## YMgLaAg (F4̄3m, #216)
PET-MAD-S 1.6 (machine-learned potential) results
shear modulus (Hill average): 18.39 GPa
Young's modulus (Hill average): 48.41 GPa
elastic constant C11: 56.16 GPa
elastic constant C12: 37.81 GPa
elastic constant C44: 29.20 GPa
Poisson's ratio (Hill average): 0.316

## GaAl3As2Bi2 (P3m1)
HSE03 results
computed band gap: 0.00 eV